The (1 1 0) surface of half-Heusler AsCdLi [F-43m] (film 4.5 angstroms in thickness) was studied in PBEsol+D3(BJ) (remark: doubtful: it includes the strain energy of another functional's geometry), where its surface energy σ equals 0.8 J/m^2.

Within MACE-MPA-0 (machine-learned potential), the (010) surface of PbSi2Ge3 [Imm2] (18.4 Å film) is found to have a surface energy σ of 0.8 J/m^2.

The (1 0 0) surface of Pb2Se3Sn [I4/mmm] (film 4.3 angstroms in thickness) was studied in r2SCAN+rVV10 (remark: doubtful: it includes the strain energy of another functional's geometry), where its surface energy σ equals 0.3 J/m^2.

The (0001) surface of β-Si3N4 [P63/m] (5.9 Å film) was studied in PET-OMat-S (machine-learned potential), where its surface energy σ equals 2.6 J/m^2. Experiment gives Si3N4 (phase not stated) a mean surface energy of 1.8 J/m² (powder, clean, not oxidised).

Within PET-OMAD-S (machine-learned potential), the (11-20) surface of C2CrTa [P-6m2] (film 7.2 angstroms in thickness) is found to have a surface energy σ of 1.5 J/m^2.

The (1 0 0) surface of CaPd2Si2 [I4/mmm] (film 6.2 angstroms in thickness) was studied in DFT-r2SCAN (remark: doubtful: it includes the strain energy of another functional's geometry), where its surface energy σ equals 1.3 J/m^2.

Within PET-OMat-S (machine-learned potential), the (1 0 0) surface of MnP-type nickel monosilicide (film 5.2 angstroms in thickness) is found to have a surface energy σ of 2.0 J/m^2.

The (101) surface of φ-AgIn2 [I4/mcm] (4.4 Å film) was studied in DFT-PBE, where its surface energy σ equals 0.5 J/m^2.

The (0 0 1) surface of NiB (nickel monoboride) [Cmcm] (film 10.4 angstroms in thickness) was studied in DFT-PBEsol, where its surface energy σ equals 2.8 J/m^2.

Within DFT-PBE, the (11-20) surface of MgZnO2 [R-3m] (4.5 Å film) (remark: doubtful: it includes the strain energy of another functional's geometry) is found to have a surface energy σ of 2.1 J/m^2.

Within PET-OMat-S (machine-learned potential), the (010) surface of AlBN2 [Cm] (4.1 Å film) is found to have a surface energy σ of 1.9 J/m^2.

Within PET-OMAD-S (machine-learned potential), the (001) surface of Pd [Fm-3m] (21.3 Å film) is found to have a surface energy σ of 1.8 J/m^2. As measured, Pd (fcc, Fm-3m) has a mean surface energy of 2.1 J/m².

The (1 0 0) surface of orthorhombic platinum silicide [Pnma] (film 5.6 angstroms in thickness) was studied in DFT-PBEsol, where its surface energy σ equals 1.7 J/m^2.

Within SevenNet-l3i5 (machine-learned potential), the (0 0 1) surface of CoCu2 [I4/mmm] (film 16.9 angstroms in thickness) is found to have a surface energy σ of 1.3 J/m^2.

Within vdW-DF-C09, the (11-20) surface of Al2NP [P3m1] (film 6.9 angstroms in thickness) (remark: doubtful: it includes the strain energy of another functional's geometry) is found to have a surface energy σ of 0.7 J/m^2.

The (010) surface of Ga3AlN4 [C2/m] (6.0 Å film) was studied in r2SCAN+D4, where its surface energy σ equals 2.5 J/m^2.

Within DFT (LDA), the (11-20) surface of WMo2C3 [P-6m2] (8.6 Å film) is found to have a surface energy σ of 4.1 J/m^2.

Within DFT-PBEsol, the (110) surface of CdZnO2 [P4/mmm] (4.5 Å film) is found to have a surface energy σ of 0.6 J/m^2.

Within DFT-PBE, the (10-10) surface of AlIn2P3 [P-3m1] (film 13.0 angstroms in thickness) (remark: doubtful: it includes the strain energy of another functional's geometry) is found to have a surface energy σ of 0.5 J/m^2.

The (0 1 0) surface of InN3ScY [Imm2] (film 7.1 angstroms in thickness) was studied in PET-OMAD-S (machine-learned potential), where its surface energy σ equals 1.0 J/m^2.

Within PET-OMat-S (machine-learned potential), the (0 1 0) surface of N5Sc3Y2 [Immm] (film 7.0 angstroms in thickness) is found to have a surface energy σ of 1.0 J/m^2.

Within DFT-PBE, the (1 0 0) surface of MoSi4W [C2/m] (film 3.9 angstroms in thickness) (remark: doubtful: it includes the strain energy of another functional's geometry) is found to have a surface energy σ of 2.4 J/m^2.

Within PET-OMat-S (machine-learned potential), the (1 0 0) surface of N2TaW [Imm2] (film 8.8 angstroms in thickness) is found to have a surface energy σ of 2.1 J/m^2.

The (1 1 1) surface of purple plague (AuAl2) (film 13.9 angstroms in thickness) was studied in DFT-r2SCAN, where its surface energy σ equals 1.2 J/m^2.